DFT results

At the DFT (PBEsol) level, orthorhombic ZnTiO3 (zinc metatitanate) [Cmc2_1] shows a mean atomic volume of 10 Å³ per atom. According to r2SCAN meta-GGA, triclinic ZrTaSi2C4 [P1] has a mean atomic volume of 12 Å³ per atom. According to Stillinger-Weber (force field), ZnHg3S4 [P63mc] has a mean atomic volume of 24 Å³ per atom. According to r2SCAN meta-GGA, orthorhombic In2Ga3PAs4 [Imm2] has a mean atomic volume of 24 Å³ per atom. At the rev-vdW-DF2 level, monoclinic Sn7GeTe8 [Cm] shows a mean atomic volume of 32 Å³ per atom. According to MACE-MPA-0 (machine-learned potential), TiV3S8 [Immm] has a mean atomic volume of 18 Å³ per atom. At the EAM (force field) level, WFe3 [Pm-3m] shows a mean atomic volume of 12 Å³ per atom. At the optPBE-vdW level, orthorhombic RhIn3 [Pnma] shows a mean atomic volume of 22 Å³ per atom. According to DFT (PBEsol), rhombohedral Ru2Ir2CuAl3 [R-3m] has a mean atomic volume of 13 Å³ per atom. According to r²SCAN+D3(BJ)-ATM, orthorhombic HfWTi2O8 [Cmmm] has a mean atomic volume of 11 Å³ per atom. At the r2SCAN meta-GGA level, monoclinic HfTi7Ta4Fe4 [C2/m] shows a mean atomic volume of 16 Å³ per atom. According to DFT (PBEsol), tetragonal RuCuAl4 [P4/mmm] has a mean atomic volume of 16 Å³ per atom. According to r2SCAN meta-GGA, orthorhombic Zr4CN2O [Cmmm] has a mean atomic volume of 12 Å³ per atom. According to SevenNet-l3i5 (machine-learned potential), rhombohedral NbCo2Ni [R-3m] has a mean atomic volume of 12 Å³ per atom. At the DFT (PBEsol) level, MgSnZn2O4 [Cm] shows a mean atomic volume of 13 Å³ per atom. At the MACE-MPA-0 (machine-learned potential) level, monoclinic Co3CuAl4 [P2/m] shows a mean atomic volume of 12 Å³ per atom.